Simulation summary

AuAg3Sn4 in P2/m, on the lattice of AuCu3Sn4 by GGA-PBEsol -> average nearest-neighbor distance ⟨d$_{NN}$⟩ 2.638 Å, ⟨d$_{NN}$⟩ (Ag site, 8-fold coordination) 2.687 Å
ordered In$_{0.25}$Ga$_{0.25}$Al$_{0.5}$N in No. 6, +2% equibiaxial strain in (001) by PET-OMat-S (machine-learned potential) -> ΔE vs. the undeformed cell 9.560 meV per atom, average in-plane stress (tensile positive) 6.173 GPa
PbSe (lead selenide) in No. 63 by HSEsol -> calculated direct band gap 1.333 eV; vs experiment: PbSe (rocksalt, Fm-3m): smallest direct gap = 0.29 eV (300 K, direct)
CdCuO$_{2}$ in No. 156 by GGA-PBEsol -> crystallographic density D$_{x}$ 6.424 g/cm3, average nearest-neighbor distance ⟨d$_{NN}$⟩ 2.033 Å, a-axis lattice constant 3.544 Å, c 14.83 Å, ⟨d$_{NN}$⟩ (Cu site, 4-fold coordination) 2.012 Å
MnRu$_{2}$Al in No. 139 by PET-OMat-S (machine-learned potential) -> E$_{form}$ -0.4 eV/atom
BaLiAgGeSe$_{4}$ in No. 82, +3% strain along the [001] axis, no transverse cell relaxation by HSE06@PBE -> calculated energy band gap 1.6 eV
SnGe in F-43m, at 4.5 GPa by GGA-PBE -> a-axis lattice constant 6.049 Å, crystallographic density D$_{x}$ 5.741 g/cm3, average nearest-neighbor distance ⟨d$_{NN}$⟩ 2.619 Å, shortest center-to-vertex distance in the Ge coordination polyhedron 2.619 Å, longest Ge bond length in the first coordination shell 2.619 Å, volume change -7.857 %
CdO in F-43m by DFT-LDA -> E$_{form}$ -1.2 eV/atom; vs experiment: CdO (monteponite, Fm-3m): formation enthalpy = -61.7 kcal/mol (298 K)
1T-WS2 in P-3m1 by GFN1-xTB (tight binding) -> bulk elastic modulus 62 GPa; vs experiment: WS2 (P63/mmc): bulk modulus = 61 GPa
CuBiTeSe in Pmc21, +3% biaxial strain in the (100) plane, other dimensions held by GGA-PBE -> average nearest-neighbor distance ⟨d$_{NN}$⟩ 2.564 Å, shortest center-to-vertex distance in the Bi coordination polyhedron 2.720 Å, longest Bi bond length in the first coordination shell 3.325 Å
Ag$_{3}$VF$_{8}$ in No. 63 by r2SCAN meta-GGA -> magnetization M 0.0 μ_B/atom
InN in P-6m2 by GGA-PBEsol -> E$_{form}$ 0.5 eV/atom; vs experiment: InN (P63mc): formation enthalpy = -4.2 kcal/mol (298 K)